According to GGA-PBEsol, neutral copper on the cobalt site in Al2CuCo [P4/mmm, No. 123] (32-site supercell, all Δμ = 0 relative to the elemental phases) has a defect formation energy of 0.83 eV.